First-principles data

With G0W0@ωB97X-D3(BJ)//ωB97X-D3(BJ), we obtain for gaseous SiF2(NHtBu) (name: (tert-butylamido)difluorosilicon) (remark: not checked against measurements) an E_B of occupied level 1 (numbered from the HOMO, degenerate levels grouped) of 8.6 eV, an E_B of occupied level 2 (numbered from the HOMO, degenerate levels grouped) of 9.9 eV, an E_B of occupied level 3 (numbered from the HOMO, degenerate levels grouped) of 10.5 eV, an E_B of occupied level 4 (numbered from the HOMO, degenerate levels grouped) of 12.2 eV, an E_B of occupied level 5 (numbered from the HOMO, degenerate levels grouped) of 12.6 eV and an E_B of occupied level 6 (numbered from the HOMO, degenerate levels grouped) of 13.3 eV.

With LAK on r2SCAN geometries, we obtain for a Ga atom (bonded to 5 O; 3.74 Å from the defect) at an O vacancy with one H 2.1 Å away (charge -1; as H on metal; the missing O was bonded to 1 In and 2 Ga; the metals nearest to the vacant site are Ga at 1.6 Å, Ga at 1.6 Å, In at 2.3 Å, Ga at 3.5 Å and Ga at 3.8 Å) in amorphous indium gallium zinc oxide with an atomic ratio of In:Ga:Zn = 2:3:1 (remark: such values missed their lab check; a learned potential made the glass; metals trap two of the electrons, and in HSE06 such forms are almost never as stable as charge +1) a ⁷¹Ga quadrupolar coupling constant C_Q of -10.7 MHz.

With r2SCAN on HSE06 geometries, we obtain for interstitial Ti in diamond-cubic Ge (Fd-3m) (at the measured lattice, charge +1, spin 3/2, about Td symmetry, nucleus: Ge with 4 Ge at 2.45 Å, 8.49 Å from the atom with the most spin, mean of 12 alike) (remark: the isotropic part lacks core polarization) an isotropic component of the germanium-73 hyperfine tensor of -0.55 MHz and a ⁷³Ge dipolar hyperfine constant T (A∥ = a_iso + 2T) of 0.01 MHz.

Calculations on a surface Ru atom (bonded to 9 Ru, and to Cl and Al of the adsorbate; level with the adsorbate-free surface's top heavy atom; one of 2 alike) beside intact adsorbed AlMeCl2 on pristine Ru(0001) (adsorbate coverage of 0.99 per nm²) with r2SCAN ΔSCF on r2SCAN+rVV10 geometries (remark: its lab check passed, but had no case like this; at best metastable, as a reacted form is lower) yield a Ru 3d5/2 core-level binding energy relative to E_F (calibrated against one experimental peak) of 279.77 eV, a binding energy offset of the ruthenium 3d5/2 photoemission peak from the substrate's own peak of -0.22 eV, an initial-state term of ΔE_B(Ru 3d5/2) relative to the substrate line of -0.18 eV and a final-state component of the Ru 3d5/2 CLS (referenced to the substrate line) of -0.04 eV.

With LAK on r2SCAN geometries, we obtain for an In atom (neighbours O at 2.11, 2.15, 2.16, 2.19, 2.27 and 2.35 Å; nearest metal In at 3.14 Å; 4.57 Å from the defect) at an O vacancy holding one H (charge 0; as H on metal; the missing O was bonded to 2 In and 2 Zn; nearest metals Zn at 1.8 Å, Zn at 2.0 Å, Ga at 3.3 Å, In at 3.3 Å and In at 3.4 Å) in InGaZnO4 in a low-density amorphous state at 5.24 g/cm³ (remark: not checked against measurements; a learned potential made the glass; it may ionize in a larger cell; the isotropic part lacks core polarization; this form is never the stable one in HSE06) a ¹¹⁵In hyperfine tensor average (A_xx + A_yy + A_zz)/3 of 104 MHz, a smallest-magnitude principal value of the ¹¹⁵In hyperfine tensor of 102 MHz, a middle eigenvalue of the In-115 hyperfine matrix (ordered by magnitude) of 103 MHz and a ¹¹⁵In hyperfine interaction along the principal axis of strongest coupling of 106 MHz.

Calculations on an orthorhombic (Pca2_1) HfO2(111) ferroelectric capacitor with Ru(0001) electrodes at zero bias (6 cation planes thick, hcp Ru strained to fit the film, abrupt single-domain model, polarization counted from cubic fluorite, with 1/2 O added and 1/2 H added for each outermost cation at its top interface, polarized toward the top interface, planes counted from the interface that the polarization points away from) with r2SCAN+rVV10 (remark: not checked against measurements) yield a PDOS of cation plane 1 at the Fermi level of 0.092 per eV per cation, a PDOS of cation plane 2 at the Fermi level of 0.0048 per eV per cation, a PDOS of cation plane 3 at the Fermi level of 0.00023 per eV per cation, a PDOS of cation plane 4 at the Fermi level of 0.00011 per eV per cation, a PDOS of cation plane 5 at the Fermi level of 0.0018 per eV per cation and a PDOS of cation plane 6 at the Fermi level of 0.044 per eV per cation.

Calculations on the first transition state in the aqueous cleavage of the Si-N bond of Si(CH3)(NH2)2-NHSiH3 (a cluster model of SiCN) by OH⁻ with N(CH3)4⁺ (3 further explicit waters, etchant at 1 mol/L, its parts already together, associative path; at this point: Si-O forms) with B3LYP-D4/C-PCM yield a Si–N distance to the leaving group of 1.740 angstrom, an absolute value of the imaginary frequency of 124 cm-1, a bond-forming Si–O distance of 2.544 angstrom and an attack angle relative to the bond to the leaving group of 79 °.

Calculations on Al at the Hf position paired with an O vacancy (Al_{Hf}–V_{O}) in monoclinic hafnium oxide (P21/c) (4-coordinate O site, mean O–Hf bond length 2.20 Å, spin-only moments 1 μB (charge 0) and 0 μB (charge -1), charge 0 in a higher-lying local minimum) with r2SCAN (remark: such energies were too low in their lab check) yield a vertical transition energy for radiative electron capture, initial charge state 0 of 0.26 eV and an E_abs for electron photoemission to the conduction band from q = -1 (vertical) of 2.14 eV.

With RPBE//r2SCAN+rVV10, we obtain for the removal of one surface atom as Au(g) on clean Au(111) surface after uptake of 1.1 Cl atoms/nm² (0.87 nm² supercell) (remark: not checked against measurements; an upper bound) an E_rem, lowest value among the sites found, any ligands sourced from the surface of 2.65 eV.

Calculations on Re at the Ga position (Re_{Ga}) in β-gallium oxide (Ga site with O coordination number 6 and average bond distance 2.00 Å, supercell moment 2 μB for charge +2, 3 μB for charge +1) with HSE06 (remark: the carrier changes its orbital on the way; the host also self-traps holes; such barriers missed their lab check, and real ones can be far lower) yield a Marcus barrier height for hole trapping at the defect with charge +1 of 0.16 eV.

With r2SCAN molecular dynamics, we obtain for one impact of a neutral 25 eV Ar atom on α-cristobalite SiO2(101) with 4.9 Cl per nm² (incident along the normal, aimed at a point 0.1 Å from the highest Si atom, on a line that passes 0.79 Å from Cl 1.9 Å above the top and 0.10 Å from Si at the top, slab at 0 K, depths below the host's highest atom, negative above it) (remark: one trajectory, not a mean) an instantaneous separation r between the projectile and its nearest neighbour at 40.1 fs of 2.69 angstrom, an instantaneous separation r between the projectile and its nearest neighbour at 51 fs of 2.41 angstrom, an instantaneous separation r between the projectile and its nearest neighbour at 74.7 fs of 2.79 angstrom, an instantaneous separation r between the projectile and its nearest neighbour at 131 fs of 2.79 angstrom, an instantaneous separation r between the projectile and its nearest neighbour at 242 fs of 3.76 angstrom and an instantaneous separation r between the projectile and its nearest neighbour at 315.5 fs of 4.04 angstrom.

Calculations on the aqueous reaction Sc(OH)2(H2O)-OSi(OH)3 + F⁻ (Sc–O cleavage, Sc silicate cluster model) (3 extra explicit H2O, [etchant] = 1 M, incoming ligand coordinates to the metal first) with r2SCAN-D4/SMD//B3LYP-D4 (remark: this method missed its lab check; the metal has fewer neighbors than in many solids, so may react far more easily than its film; the metal may hold too few waters; ωB97M-V's barriers on metals are below measured ones; forms with a further bridge, which can be much lower, were left out) yield a Gibbs energy of activation at 25 °C taken as the largest increase from the reactants or any preceding minimum of 37.9 kJ/mol and a log10 of the pseudo-first-order Eyring rate constant per bond in s⁻¹ at 25 °C and 1 mol/L etchant of 6.2.

With BEEF-vdW on rev-vdW-DF2 geometries, we obtain for an ordered monolayer of the carboxylic acid C13H23F3O2 (R-COOH → RCOO* + ½ H2, R = 12,12,12-trifluorododecyl) on bare Pt(111) (3.75 molecules per nm², 1 per cell) (remark: this kind of calculation missed its lab check; such changes were mostly too negative) a coating-induced work function change of -0.80 eV.

With r2SCAN, we obtain for an In atom (bonded to 6 O; to 7 O without the defect; 2.42 Å from the defect) at an O vacancy (charge 0; the missing O was bonded to 4 In; nearest metals In at 1.8 Å, In at 2.0 Å, In at 2.4 Å, In at 2.6 Å and In at 3.3 Å) in amorphous indium-gallium oxide (3:1 In:Ga) (remark: such values missed their lab check, which had only other elements; a learned potential made the glass; it may ionize in a larger cell) a ¹¹⁵In NMR quadrupolar coupling parameter C_Q of -184 MHz and a η (EFG) of 0.85.

Calculations on the reaction Br* + H* → HBr(g) (recombinative desorption) at two neighbouring top atoms (Ge-Br and Sn-H) on otherwise H-terminated Ge(111) (1.25 nm² supercell) with rev-vdW-DF2//r2SCAN+rVV10 (remark: r2SCAN+rVV10 missed its lab check on barriers; no saddle was found) yield an E_a of 1.71 eV.

With PBEsol on HSE06 geometries, we obtain for Rh on Al's site in α-Al2O3 (R-3c) (charge +2, spin 1, about C1 symmetry, nucleus: O with 1 Rh at 1.84 Å and 3 Al at 1.93 to 2.11 Å, 1.84 Å from the atom with the most spin) an isotropic hyperfine interaction with the oxygen-17 nucleus of -5.60 MHz, a ¹⁷O dipolar hyperfine coupling T (A∥ = a_iso + 2T) of -10.8 MHz, a ¹⁷O NQCC of -3.06 MHz and a net spin within the atom's Voronoi cell of 0.290 electrons.